DFT results

compound  space group  case  functional  remark  cell spin magnetic moment [μB]  largest local magnetic moment (spin contribution) [μB]
ordered LiCl0.5Br0.5  P-4m2  Te at the Br position (TeBr), substitution level 1/8  r2SCAN  -  0.999  0.443
naquite (FeSi)  -  In at the Fe position (InFe), substitution level 1/16  r2SCAN  doubtful: the moment doesn't fit the electron count, so bands are partly filled on this k-mesh  11.45  1.568